First-principles data

Q: What does r²SCAN give for Ta2TiMo5 (I4/mmm)?
A: The average DOS within approximately ±0.2 eV of the Fermi level is 0.687 states/eV per atom, the Voigt–Reuss–Hill shear modulus is 76.22 GPa, the polycrystalline Young's modulus (Hill) is 206.3 GPa, the C11 is 325.4 GPa, the C12 is 213.7 GPa and the C13 is 161.2 GPa.

Task: estimate the B3PW91 result for trigonal BaMn2F6 (P-31m) (spins parallel).
Answer: magnetic moment 1.11 Bohr magnetons per atom

Task: estimate the r²SCAN result for cubic Mo4GaTe4Se4 (F-43m) (+1.5% biaxial strain in the (001) plane, other dimensions held).
Answer: average DOS within approximately ±0.4 eV of the Fermi level 0.466 states/eV per atom, degree of spin polarisation around E_F -21.89 % and maximum local spin moment 0.234 Bohr magnetons

Task: estimate the LDA result for VMo2TaSe8 (P3m1) (-1.5% uniaxial strain along [11-20]).
Answer: magnetic moment 0.07 Bohr magnetons per atom

Task: estimate the PET-OMat-S (machine-learned potential) result for LiTiRhPb (F-43m) (remark: without LO-TO splitting).
Answer: ω_max(Γ) 368 cm⁻¹

Task: estimate the GGA-PBEsol result for trigonal Ga6P2AsSb3 (P3m1) (on the lattice of Al6P2AsSb3).
Answer: C44 29.17 GPa, ν_VRH 0.237, aggregate compressional wave velocity V_P 4.539 km/s, polycrystalline transverse sound velocity 2.663 km/s and elastic-constant Debye temperature T_D 300.2 K

Task: estimate the r²SCAN result for orthorhombic TiRu6Si5 (Cmmm).
Answer: largest Ru–ligand distance in the first coordination shell 3.032 Å

Q: What does PET-OMat-S (machine-learned potential) give for orthorhombic La2YBiTe2 (Imm2) (+2.4% uniaxial strain along [001], other dimensions held)?
A: The strain energy per atom is 4.992 meV/atom and the uniaxial tensile stress (negative in compression) is 1.955 GPa.

Q: What does r²SCAN give for monoclinic Be2Si2PAs3 (C2)?
A: The harmonic mean of the directional hole effective masses is 0.249 m_e and the median ħω of optical transitions is 4.967 eV.

Task: estimate the GGA-PBEsol result for tetragonal K2CaBr4 (I4/mmm).
Answer: E_f -1.96 eV atom⁻¹

Task: estimate the SevenNet-0 (machine-learned potential) result for tetragonal Zr3Rh2Cu (P4/mmm).
Answer: C11 133.2 GPa, C12 139.7 GPa, C13 124.7 GPa, C33 134.2 GPa and C44 26.70 GPa

Q: What does HSE give for cubic WPd3 (Pm-3m)?
A: The average DOS within approximately ±0.4 eV of the Fermi level is 1.174 states/eV per atom.

Task: estimate the N12 result for Rh6FeCuGa8 (I4/mmm) (remark: doubtful: it includes the strain energy of another functional's geometry).
Answer: E_f -0.66 eV atom⁻¹

Task: estimate the HSE result for tetragonal Na2HCl (P4/mmm).
Answer: energy at which optical absorption first reaches 10 per micrometre 5.306 eV, optical reflectivity at a wavelength of 589 nm 5.546 %, refractive index n (λ = 589 nm) 1.616, extinction coefficient k at 589 nm 0.000, refractive index n (λ = 193 nm) 1.907 and extinction coefficient k at 193 nm 0.904

Task: estimate the GGA-PBEsol result for tetragonal Hf3VCo4 (P4/mmm) (remark: doubtful).
Answer: magnetocrystalline anisotropy per atom (positive favours an easy axis over an easy plane) -0.044 meV/atom and uniaxial magnetocrystalline anisotropy constant K_u (positive for easy axis) -0.495 MJ/m³

Task: estimate the LDA result for tetragonal zinc titanium nitride (ZnTiN2) (I-42d).
Answer: m_e* 0.69 m_e

Task: estimate the r²SCAN result for tetragonal TaTiN (P4/nmm).
Answer: average DOS within approximately ±0.2 eV of the Fermi level 0.774 states/eV per atom

Task: estimate the PET-MAD-S 1.6+D3(BJ) (machine-learned potential) result for C52H46O4 (P-1) (at 2 GPa) (remark: without LO-TO splitting).
Answer: ω_max(Γ) 3301 cm⁻¹

Q: What does r²SCAN give for orthorhombic barium disilicide (+3.6% biaxial strain in the (100) plane, other dimensions held)?
A: The m_e* is 0.46 m_e.

Task: estimate the GGA-PBEsol result for rhombohedral GaAl2B2P5 (R3m).
Answer: volume 16.7 A^3/atom

Q: What does GGA-PBEsol give for monoclinic Pb3Sn2HgSe6 (C2/m)?
A: The elastic-constant Debye temperature T_D is 177.9 K.

When TiO2 (anatase, I41/amd) is measured, the electron mass is 1 m_e (single crystal).
Q: What does r²SCAN give for TiO2(B) (C2/m)?
A: The m_e* is 2.11 m_e.

Q: What does EAM (force field) give for Ta7Fe (Im-3m)?
A: The Voigt–Reuss–Hill shear modulus is 58.13 GPa, the polycrystalline Young's modulus (Hill) is 157.6 GPa, the C11 is 217.6 GPa, the C12 is 164.7 GPa, the C44 is 97.76 GPa and the ν_VRH is 0.356.

Q: What does r²SCAN give for triclinic K2Ag2TiS4 (P1)?
A: The total energy with respect to the C222 configuration with 100% unlike-atom pairs is 101.8 meV/atom.

Task: estimate the MEAM (force field) result for tetragonal Mn4Ni5 (I4/mmm) (remark: not the ground state; without LO-TO splitting).
Answer: ω_max(Γ) 268 cm⁻¹

Q: What does GGA-PBEsol give for monoclinic ZnSiPAs (Cc) (remark: without LO-TO splitting)?
A: The ω_max(Γ) is 473 cm⁻¹.

Task: estimate the r²SCAN result for monoclinic ZrTi2Pt2NiGe3 (Cm).
Answer: computed band-gap energy 0.80 eV

Q: What does GGA-PBEsol give for orthorhombic RuPdNi2B2 (Fmm2)?
A: The E_f is -0.12 eV atom⁻¹.

Task: estimate the PBEsol+DMFT result for orthorhombic SrRuAl2 (Cmcm) (on the lattice of SrNiAl2).
Answer: largest local d moment surviving at long times in the paramagnet 0.067 Bohr magnetons, largest instantaneous d-shell magnetic moment 1.335 Bohr magnetons and quasi-particle mass in units of the bare band mass 1.057

Q: What does GGA-PBEsol give for orthorhombic CoNi (Pmma) (at 10 GPa)?
A: The orbital contribution to the magnetic moment of the most magnetic element is 0.065 Bohr magnetons.

Task: estimate the LDA result for Zr2NiPd (Pmc21).
Answer: average DOS within approximately ±0.2 eV of the Fermi level 0.911 states/eV per atom

Task: estimate the TASK result for monoclinic CsTaAs2O8 (C2/m) (+0.5% biaxial strain in the (010) plane).
Answer: computed smallest direct gap 4.517 eV